Calculated properties

Calculations on an isolated H atom on unsupported graphene containing an SW(55-77) defect with r2SCAN+rVV10 (remark: r2SCAN+rVV10 missed the one such barrier measured; bonds of the sheet break open) yield a transition-state energy for permeation relative to the free atom of 1.04 eV, a transition-state energy for crossing the sheet vs. ½ H2 of 3.36 eV and a saddle-point energy for passage through the sheet, relative to the pristine-sheet adatom of 1.89 eV.

With HSE06-D3(BJ) on r2SCAN+rVV10 geometries, we obtain for one F atom on free-standing monolayer 1H-MoS2 with one S vacancy in the upper face (remark: r2SCAN+rVV10 missed the one such barrier measured; bonds of the sheet break open; partly strain, at r2SCAN+rVV10's lattice constant) a transition-state energy for permeation relative to the free atom of 1.73 eV, a transition-state energy for crossing the sheet vs. ½ F2 of 2.49 eV and a saddle-point energy for passage through the sheet, relative to the pristine-sheet adatom of 2.86 eV.

With HSE06+rVV10 on r2SCAN+rVV10 geometries, we obtain for Sc single atom on freestanding graphene with a one-hexagon pore whose 6 edge atoms are singly passivated by F (remark: the same calculation in r2SCAN+rVV10 missed its lab check) a transition-state energy for penetration relative to the free atom of -1.47 eV and a ΔE_TS for passing through the sheet (ref. adatom on pristine sheet) of -0.27 eV.

Calculations on a single S atom on pristine freestanding graphene with HSE06-D3(BJ) on r2SCAN+rVV10 geometries (remark: r2SCAN+rVV10 missed the one such barrier measured; bonds of the sheet break open; partly strain, at r2SCAN+rVV10's lattice constant) yield a transition-state energy for permeation relative to the free atom of 9.32 eV.

Calculations on an In adatom on monolayer 1H-MoS2 (free-standing, one S vacancy in the upper face) under 2% biaxial tension with HSE06+rVV10 on r2SCAN+rVV10 geometries (remark: the same calculation in r2SCAN+rVV10 missed its lab check; the top is a crossing of two electronic states) yield a transition-state energy for penetration relative to the free atom of 2.31 eV and a ΔE_TS for passing through the sheet (ref. adatom on pristine sheet) of 4.16 eV.

Calculations on one C atom on a suspended h-BN monolayer with a B-centred tetravacancy (the B and its three nearest neighbours removed) with RPBE-D3(0) on r2SCAN+rVV10 geometries (remark: r2SCAN+rVV10 missed the one such barrier measured; bonds of the sheet break open; the top is no saddle, but the path's highest minimum; partly strain, at r2SCAN+rVV10's lattice constant) yield a transition-state energy for permeation relative to the free atom of -5.38 eV and a saddle-point energy for passage through the sheet, relative to the pristine-sheet adatom of -4.35 eV.

Calculations on one O guest atom on free-standing monolayer 1H-MoS2 with a top-and-bottom pair of V_S (closest possible) with HSE06-D3(BJ) on r2SCAN+rVV10 geometries (remark: r2SCAN+rVV10 missed the one such barrier measured; bonds of the sheet break open; partly strain, at r2SCAN+rVV10's lattice constant) yield a transition-state energy for permeation relative to the free atom of -5.90 eV, a transition-state energy for crossing the sheet vs. ½ O2 of -3.22 eV and a saddle-point energy for passage through the sheet, relative to the pristine-sheet adatom of -2.69 eV.